Computed values

| formula | space group | theory | remark | formation energy [eV per atom] |
|---|---|---|---|---|
| rhombohedral ZnPb2Sn2Te5 | R3m | SevenNet-0 (machine-learned potential) | - | -0.3 |
| Sc2Ir3Pb2 | R3m | GGA-PBEsol | - | -0.4 |
| hexagonal CaCuBi | P63mc | BLYP | doubtful: it includes the strain energy of another functional's geometry | -0.5 |
| monoclinic Ba2SbAsO6 | Cm | GGA-PBEsol | - | -2.1 |